monoclinic Sr2LuWO6 in C2/m, #12 was studied in r2SCAN+D3(BJ), where its D(E) averaged from about 0.4 eV below to about 0.4 eV above EF equals 0.370 states/eV per atom. An iron substitutional on bismuth (Fe_{Bi}) in cubic Ba2SnBiO6 in Fm-3m, #225 (1 in 4) was studied in AM05+U+SOC, where its D(E) averaged from about 0.4 eV below to about 0.4 eV above EF equals 0.083 states/eV per atom, its total spin moment ms of the cell equals 4.849 μ_B, its largest atomic spin magnetic moment equals 4.233 μ_B and its maximum on-site orbital magnetic moment (absolute value) equals 0.023 μ_B. Neutral gallium on the indium site (Ga_{In}) in tetragonal Ba5InGa2 in I4/mcm, #140 (32-atom cell) was studied in r²SCAN, where its D(E) averaged from about 0.4 eV below to about 0.4 eV above EF equals 1.020 states/eV per atom. A cadmium substitutional on indium (Cd_{In}) in B2 RhIn (1 in 16) was studied in vdW-DF-cx, where its D(E) averaged from about 0.4 eV below to about 0.4 eV above EF equals 0.480 states/eV per atom. Within PBEsol, Pd substituting for Ag (14-fold site) in LaAg8Cu4 in C2/m (1 in 16) is found to have a D(E) averaged from about 0.4 eV below to about 0.4 eV above EF of 0.345 states/eV per atom. Within HSE06, a chlorine substitutional on tellurium (Cl_{Te}) in tetragonal Bi2O2Te in I4/mmm, #139 (1 in 5) is found to have a D(E) averaged from about 0.4 eV below to about 0.4 eV above EF of 0.118 states/eV per atom. monoclinic WTi3O8 in P2/m, #10 was studied in HSEsol, where its D(E) averaged from about 0.4 eV below to about 0.4 eV above EF equals 0.330 states/eV per atom. Within PBEsol, orthorhombic La2Ir3ZnGe4 in C222, #21 is found to have a D(E) averaged from about 0.4 eV below to about 0.4 eV above EF of 0.598 states/eV per atom. Within PBEsol, a nickel substitutional on aluminum (Ni_{Al}) in tetragonal Pt2CuAl in P4/mmm, #123 (1 in 8) is found to have a D(E) averaged from about 0.4 eV below to about 0.4 eV above EF of 0.396 states/eV per atom. Within HSE06, a boron substitutional on nitrogen (B_{N}) in Ti2InN MAX phase (1 in 8) is found to have a D(E) averaged from about 0.4 eV below to about 0.4 eV above EF of 0.384 states/eV per atom. tetragonal Ti5Co3 in P4/mmm, #123 was studied in SOGGA (remark: doubtful: the run may have ended in a false, metastable or unconverged electronic or spin state), where its D(E) averaged from about 0.4 eV below to about 0.4 eV above EF equals 1.134 states/eV per atom and its largest atomic spin magnetic moment equals 0.005 μ_B. A neutral Te-on-Se antisite (site 1 of 3) in Hf3S2Se3Te in Cm (27-atom cell) was studied in rVV10, where its D(E) averaged from about 0.4 eV below to about 0.4 eV above EF equals 0.154 states/eV per atom. Within r²SCAN, a neutral Mn vacancy in MnPdNi2 in P4/mmm (32-atom cell) is found to have a D(E) averaged from about 0.4 eV below to about 0.4 eV above EF of 0.734 states/eV per atom, a spin polarization near EF of -52.05 %, a total spin moment ms of the cell of 40.16 μ_B and a largest atomic spin magnetic moment of 3.932 μ_B. Within r²SCAN, tetragonal ScMnRh2 in P4/mmm, #123 is found to have a D(E) averaged from about 0.4 eV below to about 0.4 eV above EF of 0.454 states/eV per atom, a spin polarization near EF of 29.21 % and a largest atomic spin magnetic moment of 4.035 μ_B. Within PBEsol, trigonal ordered W0.5Mo0.5Ru3 in P-3m1, #164 is found to have a D(E) averaged from about 0.4 eV below to about 0.4 eV above EF of 0.965 states/eV per atom, an arithmetic mean of the Voigt and Reuss shear moduli of 187.1 GPa, a Hill-averaged Young's modulus of 473.3 GPa, an elastic stiffness c11 of 570.4 GPa, an elastic stiffness c12 of 217.6 GPa and an elastic stiffness c13 of 200.7 GPa. Ba2Mg4Sn3Ge in C222 was studied in HSE06, where its D(E) averaged from about 0.4 eV below to about 0.4 eV above EF equals 0.219 states/eV per atom.